Computed values

Ni<sub>2</sub>Pt<sub>2</sub>Co<sub>3</sub>Fe<sub>3</sub> (Pm), Ir-on-Pt substitution (Ir<sub>Pt</sub>) (14-fold site), substituted fraction x = 1/6
functional: DFT (PBEsol)
electronic DOS in a window of about ±0.4 eV centered on the Fermi energy: 0.990 states/eV per atom
degree of spin polarisation around E<sub>F</sub>: -39.57 %
cell spin magnetic moment: 46.37 μB
largest single-site spin moment (m<sub>max</sub>): 2.822 μB

LaFe3Ge2 (P63/mmc), neutral O interstitial, 36-atom cell
functional: DFT (r2SCAN)
remark: doubtful: the cell's symmetry or starting geometry may have kept it from a lower structure
electronic DOS in a window of about ±0.4 eV centered on the Fermi energy: 0.590 states/eV per atom

Sn<sub>3</sub>Ge<sub>7</sub>Si<sub>2</sub> (Cm), neutral vacant Sn site (Va<sub>Sn</sub>) (site 2 of 3), 36 atoms per supercell
functional: hybrid DFT (HSE06)
electronic DOS in a window of about ±0.4 eV centered on the Fermi energy: 0.153 states/eV per atom

Rh<sub>5</sub>ZrSi (P4/mmm)
functional: HSE12
electronic DOS in a window of about ±0.4 eV centered on the Fermi energy: 0.475 states/eV per atom

CaPt2In (P63/mmc), Zr substituting for Ca, 1 in 8
functional: DFT (PBEsol)
electronic DOS in a window of about ±0.4 eV centered on the Fermi energy: 0.435 states/eV per atom

SnTi<sub>4</sub>N<sub>2</sub>O (P-6m2)
functional: r²SCAN+SOC
electronic DOS in a window of about ±0.4 eV centered on the Fermi energy: 0.514 states/eV per atom

Rh<sub>4</sub>Cr<sub>3</sub> (C2/m), Mn-on-Cr substitution (Mn<sub>Cr</sub>) (next to 5 Cr and 7 Rh), doped with 16.7% manganese
functional: SOGGA11
electronic DOS in a window of about ±0.4 eV centered on the Fermi energy: 1.224 states/eV per atom
degree of spin polarisation around E<sub>F</sub>: -1.09 %
cell spin magnetic moment: 0.861 μB
largest single-site spin moment (m<sub>max</sub>): 1.574 μB

vanadium(III) fluoride (VF<sub>3</sub>) (Pm-3m), neutral H interstitial (H<sub>i</sub>), 32 atoms per supercell
functional: DFT (PBEsol)
electronic DOS in a window of about ±0.4 eV centered on the Fermi energy: 0.571 states/eV per atom
degree of spin polarisation around E<sub>F</sub>: 99.97 %
cell spin magnetic moment: 15 μB
largest single-site spin moment (m<sub>max</sub>): 1.608 μB

niobium disulfide (NbS<sub>2</sub>) (Cmcm)
functional: r²SCAN+D3(BJ)
electronic DOS in a window of about ±0.4 eV centered on the Fermi energy: 0.688 states/eV per atom

PtNi5Ga2 (I4/mmm), Co substituting for Pt, 1 in 4
functional: DFT (PBEsol)
electronic DOS in a window of about ±0.4 eV centered on the Fermi energy: 0.999 states/eV per atom
degree of spin polarisation around E<sub>F</sub>: -31.64 %
cell spin magnetic moment: 7.223 μB
largest single-site spin moment (m<sub>max</sub>): 1.292 μB

niobium gallium carbide MAX phase, Si-on-Ga substitution (Si<sub>Ga</sub>), substituted fraction x = 1/8
functional: DFT-LDA
electronic DOS in a window of about ±0.4 eV centered on the Fermi energy: 0.417 states/eV per atom

Ta<sub>2</sub>Hf<sub>2</sub>C<sub>3</sub>N (Pmmm), neutral interstitial C (C<sub>i</sub>), 32 atoms per supercell
functional: HSEsol
electronic DOS in a window of about ±0.4 eV centered on the Fermi energy: 0.175 states/eV per atom

body-centered cubic niobium, As at a substitutional site (As<sub>Nb</sub>), doped with 3.12% arsenic
functional: TM
electronic DOS in a window of about ±0.4 eV centered on the Fermi energy: 1.274 states/eV per atom

Ga<sub>4</sub>N<sub>2</sub>AsSb (P-4m2), P-on-Sb substitution (P<sub>Sb</sub>), substituted fraction x = 1/4
functional: DFT-LDA
remark: doubtful
electronic DOS in a window of about ±0.4 eV centered on the Fermi energy: 0.154 states/eV per atom

Rh<sub>4</sub>Ir (R-3m), Pd-on-Rh substitution (Pd<sub>Rh</sub>) (next to 3 Ir and 9 Rh), substituted fraction x = 1/28
functional: r²SCAN+rVV10
electronic DOS in a window of about ±0.4 eV centered on the Fermi energy: 1.244 states/eV per atom

In<sub>2</sub>Ru<sub>8</sub>Sc<sub>5</sub>Hf (P2/m)
functional: r²SCAN+SOC
electronic DOS in a window of about ±0.4 eV centered on the Fermi energy: 0.760 states/eV per atom